When trigonal Sn₄Si₃C (#156) (+0.75% biaxial strain parallel to (0001)) is calculated with GFN1-xTB (tight binding) (remark: without LO-TO splitting), the highest-frequency Γ mode without LO–TO splitting is 546 cm^-1.
When MgGa4O7 (C2/c) (at 1.5 GPa) is calculated with r2SCAN (remark: without LO-TO splitting), the highest-frequency Γ mode without LO–TO splitting is 805 cm^-1.